Computed values

Crystal & Space group & System & Method & Remark & Substitution energy [eV] \\
\hline
GaIn$_{2}$PAs$_{2}$ & P1 & Ge atom occupying a P lattice site (Ge$_{P}$), 1 in 6 & DFT (r2SCAN) & - & 1.54 \\
NbCrCN & P4/mmm & H atom occupying a N lattice site (H$_{N}$), 1 in 8 & hybrid DFT (HSE06) & doubtful: it includes the strain energy of another functional's geometry & 1.22 \\
MgH$_{6}$Cu$_{3}$O$_{6}$Cl$_{2}$ & P$\bar{3}$m1 & P atom occupying an O lattice site (P$_{O}$), 1 in 18 & DFT (r2SCAN) & - & 4.56 \\
AgPt$_{2}$Zr & I4/mmm & Ir atom occupying a Pt lattice site (Ir$_{Pt}$), 1 in 16 & DFT (PBEsol) & - & 0.72 \\
stannite-type SnCoCu$_{2}$Se$_{4}$ & - & Hg atom occupying a Cu lattice site (Hg$_{Cu}$), 1 in 8 & hybrid DFT (HSE06) & doubtful: it includes the strain energy of another functional's geometry & 1.07 \\
ZnIrNb & P$\bar{6}$2m & Ga atom occupying a Zn lattice site (Ga$_{Zn}$), 1 in 9 & DFT-LDA & doubtful: it includes the strain energy of another functional's geometry & -0.68 \\
Zn$_{7}$AuY$_{2}$ & C222 & In atom occupying a Zn lattice site (In$_{Zn}$) (site 2 of 5), 1 in 21 & PET-OMAD-S (machine-learned potential) & - & -0.03 \\
La3Y2Se6 & C2/m & S substituting for Se (next to 3 Y), 1 in 18 & r2SCAN+D3(BJ) & - & -0.43 \\
GdH2O2Cl & P21/m & La substituting for Gd, 1 in 4 & DFT (PBEsol) & - & -0.09 \\
Pd$_{4}$Zr$_{3}$P$_{4}$ & Immm & S atom occupying a P lattice site (S$_{P}$) (8-fold site), 1 in 12 & DFT (PBEsol) & - & 0.16 \\
monoclinic MoZnO$_{4}$ & - & vanadium atom occupying a Zn lattice site, 1 in 4 & DFT (PBEsol) & - & -1.44 \\
Pt$_{2}$IrRuLa$_{8}$ & P2/m & Au atom occupying a Pt lattice site (Au$_{Pt}$), 1 in 8 & hybrid DFT (HSE06) & - & 1.33 \\
D024 Pt$_{3}$Ti & P6$_{3}$/mmc & Mg atom occupying a Ti lattice site (Mg$_{Ti}$) (site 2 of 2), 1 in 12 & DFT (r2SCAN) & - & 0.38 \\
chalcopyrite ZnGeP$_{2}$ & I$\bar{4}$2d & Be atom occupying a Ge lattice site (Be$_{Ge}$), 1 in 10 & MACE-MPA-0 (machine-learned potential) & - & -0.35 \\
NiIr$_{2}$La$_{2}$ & C2/m & Co atom occupying an Ir lattice site (Co$_{Ir}$), 1 in 12 & DFT (PBEsol) & - & 1.04 \\
Cu$_{9}$Pd$_{2}$Rh & P4/mmm & Pt atom occupying a Pd lattice site (Pt$_{Pd}$), 1 in 8 & SG4 & doubtful: it includes the strain energy of another functional's geometry & -0.15 \\